Simulation summary

BH3* → BH2* + H* on acac-precovered Ru(10-15) (1.8 acac/nm²), 1.69 nm² cell, acac: acetylacetonate
functional: rev-vdW-DF2
remark: this method missed its lab check on clean surfaces' barriers; the barrier may be too high, as the path starts above the reactants' lowest state; any barrier to entering the layer is left out
apparent activation barrier, referenced to the gas-phase reactant: -2.55 eV

*HCHO → *HCO + *H on CH2CHCH2*-precovered Rh(111), 3.0 CH2CHCH2* nm⁻², surface cell area 1.01 nm²
functional: rev-vdW-DF2
remark: this method missed its lab check on clean surfaces' barriers; any barrier to entering the layer is left out
apparent activation barrier, referenced to the gas-phase reactant: -1.03 eV

*CH3OH → *CH3O + *H on CH2CHCH2*-precovered Ir(211), 1.8 CH2CHCH2* nm⁻², surface cell area 1.09 nm²
functional: RPBE//rev-vdW-DF2
remark: any barrier to entering the layer is left out
apparent activation barrier, referenced to the gas-phase reactant: 0.46 eV

reaction MoH2(EtCp)2* → MoH2(cyclo[C(CHCH3)CHCHCHCH])(EtCp)* + H* on Mo(110) precovered with 9.1 O per nm², surface cell area 1.75 nm²
functional: rev-vdW-DF2
remark: this method missed its lab check on clean surfaces' barriers
apparent activation barrier, referenced to the gas-phase reactant: -3.17 eV
TS energy shift, covered minus clean surface, gas-referenced: 1.29 eV